crystal	symmetry	case	measured	theory	remark	result
iridium	-	Ta on a lattice site, 1-in-27 replacement	-	MACE-MPA-0 (machine-learned potential)	-	substitutional energy -2.06 eV
Ta7Cu6	R-3m, No. 166	Hf-on-Ta substitution (12-fold site), 1-in-28 replacement	-	HSE06	-	substitutional energy 0.11 eV
LaFeCoB2	I-4m2, No. 119	-	-	r2SCAN	-	DOS within ~0.2 eV of EF 0.379 states/eV per atom
Ti2TaGe2	P4/mbm, No. 127	neutral Ti-site vacancy, cell size N_atoms = 30	-	r2SCAN	-	average nearest-neighbor outward relaxation at the defect site -0.115 Å; largest displacement of a host atom 0.227 Å
Fe2Co3NiPd2	P-1	-	-	PBEsol	-	cell volume per atom 11.8 A^3/atom
TaRhAl2	P4/mmm, No. 123	(110) slab, 16.5 Å thin film	-	HSEsol	doubtful: it includes the strain energy of another functional's geometry	surface energy 2.36 J/m^2
TaZn2Al5	C2/m, No. 12	-	-	PBEsol	-	DOS within ~0.4 eV of EF 0.371 states/eV per atom
SrTa2Nb2O6	P4/mmm	neutral O vacancy (3-fold site), 33-atom cell	-	r2SCAN-L	-	DOS within ~0.4 eV of EF 0.266 states/eV per atom
CoAl6Ge2	P31m, No. 157	neutral Al-site vacancy (10-fold site), cell size N_atoms = 27	-	HSE06	-	DOS within ~0.4 eV of EF 0.249 states/eV per atom
Ni2SnSb	Pbcm, No. 57	(100) slab, 7.9 Å thin film	-	r2SCAN	-	surface energy 1.34 J/m^2
GaAl6As6Sb	R3m, No. 160	neutral Ga-on-As antisite defect (site 6 of 6), 42-atom supercell, referenced to the pure elements	-	PBEsol	doubtful	defect formation energy 2.63 eV
Li2MgRuO4	P2/m, No. 10	neutral O-site vacancy (next to 3 Li, 1 Mg and 2 Ru), cell size N_atoms = 32	-	HSE06	-	calculated largest energy gap near the Fermi level 1.208 eV; calculated occupied-unoccupied gap 1.208 eV; total magnetic moment per cell 8 μ_B; largest single-site spin moment (m_max) 1.418 μ_B
beta-molybdenum monoboride	-	-	MoB (phase not stated): formation enthalpy = -21 kcal/mol (298 K)	HSE06	doubtful: it includes the strain energy of another functional's geometry	formation energy per atom -0.53 eV per atom
Sc4InAl	-	(11-20) film, about 7 Å thick, with Ga for the outermost Al	-	PBEsol	-	electron work function 3.83 eV
BiInO3	Pna21	(100) surface, 11.9 Å film	-	r2SCAN	-	ionization energy 6.26 eV
In4AlP4Sb	Imm2, No. 44	(010) slab, 8.4 Å thin film	-	HSE06	-	calculated Eg 1.19 eV
NiTa2S6	C2/m, No. 12	isolated sheet, 2 monolayers	-	r2SCAN+D3(BJ)	-	DOS within ~0.2 eV of EF 0.127 states/eV per atom
Pt2ZnSi2	C2/m, No. 12	-	-	optB88-vdW	-	DOS within ~0.2 eV of EF 0.288 states/eV per atom
MnRu2Sb	Fm-3m	Co substituting for Mn, 1 in 8	-	LDA (VWN)	-	DOS within ~0.4 eV of EF 0.691 states/eV per atom; spin polarisation of the electronic states near the Fermi level 58.40 %; total magnetic moment per cell 30.41 μ_B; largest single-site spin moment (m_max) 3.425 μ_B
BaIrNiZn	R3m, No. 160	-	-	HSE06	-	DOS within ~0.2 eV of EF 0.427 states/eV per atom; ⟨vF⟩ 5.133 10⁵ m/s
TaWN	P31m	neutral N vacancy (site 1 of 2), 27-atom cell	-	MS-PBEl	-	DOS within ~0.4 eV of EF 0.487 states/eV per atom
Ag5Al3	R3m, No. 160	Ga-on-Al substitution (site 1 of 3), 1-in-12 replacement	-	LDA	doubtful: it includes the strain energy of another functional's geometry	substitutional energy 0.12 eV
Sr2IrO3	Immm	-	-	PBEsol	-	lowest zone-center optical phonon frequency (negative if imaginary) 113.8 cm-1
IrSn3Pb	Aem2, No. 39	-	-	r2SCAN	-	calculated Eg 0.00 eV
FeAlGe	P42/mmc, No. 131	Co-on-Fe substitution, 1-in-8 replacement	-	SOGGA	-	DOS within ~0.4 eV of EF 0.679 states/eV per atom
Ni3CuAl2	P4/mmm, No. 123	neutral Ni-site vacancy (next to 4 Al, 4 Cu and 6 Ni), cell size N_atoms = 24	-	LAK	doubtful: the average over energy may be far from the value at the Fermi level itself, and can even change the other way	DOS within ~0.4 eV of EF 0.448 states/eV per atom
MoPd9Ag2	P4/mmm, No. 123	-	-	WC	-	DOS within ~0.4 eV of EF 0.987 states/eV per atom
Mg4Ag3	R-3, No. 148	neutral Ag-site vacancy, 28-atom simulation cell, Ag-rich chemical potentials	-	LAK	doubtful: it includes the strain energy of another functional's geometry	defect formation energy 0.60 eV
U2Ru2Sn	P4/mbm, No. 127	-	-	mBEEF	doubtful: it includes the strain energy of another functional's geometry	formation energy per atom -0.15 eV per atom
BaSbGaS4	P21/m, No. 11	Zn-on-Ga substitution, 1-in-4 replacement	-	N12	doubtful: it includes the strain energy of another functional's geometry	substitutional energy 1.64 eV
Sn3Ge8Si3	Cm, No. 8	-	-	BEEF-vdW	-	DOS within ~0.4 eV of EF 0.071 states/eV per atom
Mg3BN3	P4/mmm	(110) surface, 6.5 Å film	-	PBEsol	-	surface energy 0.81 J/m^2